DFT results

Formula, Symmetry, System, Method, Remark, "E_bind (> 0 attractive, < 0 repulsive) [eV]"
Cu, Fm-3m, "Cl-O pair (Cl on Cu's site and interstitial O), 108-site supercell, 3.53 Å apart, sharing 1 host neighbour, O beside 6 Cu", PBEsol on rescaled r2SCAN geometries, not checked against measurements, 0.019